Ru transport along the Σ5 (001) twist grain boundary in fcc Rh
functional: RPBE
remark: the same calculation in r2SCAN missed its lab check
activation energy Q for diffusion parallel to [-130], incl. any defect formation: 1.90 eV